Calculated properties

amorphous HfO2 film surface with an areal OH density of 6.7/nm², reaction O-H* + HfCpCl3 → O-HfCl3* + CpH (HfCpCl3 = trichloro(cyclopentadienyl)hafnium) at a full inhibitor layer of acetic acid (bound by AcOH + OH* → C2H3O2* + H2O; 6.7 per nm²), less one molecule per cell,, 1.19 nm² cell | r²SCAN+rVV10 (remark: a surface atom is drawn up, over an unknown barrier; an unconfirmed saddle; one patch of a glass that a learned potential made) | r‡(H–C) for the reacting atoms 1.45 Å | r‡(Hf–O) for the reacting atoms 2.03 Å | r‡(O–H) for the reacting atoms 1.21 Å | minimum reacting Hf-C separation at the transition state among 5 3.44 Å | reacting hafnium–carbon distance at the transition state, longest of 5 4.06 Å
non-crystalline Si3N4 with 4.3 surface NH2 and 4.3 surface NH per square nanometer, reaction N-H* + MoCp2H2 → N-MoH2(C5H5)* + CpH (MoCp2H2 = bis(cyclopentadienyl)dihydridomolybdenum) at a full inhibitor layer of acetic acid (bound by AcOH + NH2* → C2H3O2* + NH3; 4.3 per nm²), less one molecule per cell,, 1.16 nm² cell | r²SCAN+rVV10 (remark: one patch of a glass that a learned potential made; the slab has a lower form) | r‡(H–C) for the reacting atoms 1.33 Å | r‡(Mo–N) for the reacting atoms 2.33 Å | r‡(N–H) for the reacting atoms 1.36 Å | minimum reacting Mo-C separation at the transition state among 5 2.22 Å | reacting molybdenum–carbon distance at the transition state, longest of 5 3.11 Å